DFT results

SnGeSe2Te2 (P1) was studied in HLE16, where its CBM effective mass equals 0.43 m_0.
Sn2Pt2SSe7 (Cm) was studied in DFT-HSE06 (remark: doubtful), where its CBM effective mass equals 0.48 m_0.
Within TPSS, a sheet of rhombohedral Ta2WMoO11 (R3m, #160) (1 layer thick) is found to have a CBM effective mass of 0.61 m_0.
tetragonal CsNaHgTe2 (I-4m2, #119) was studied in SCAN, where its CBM effective mass equals 0.12 m_0.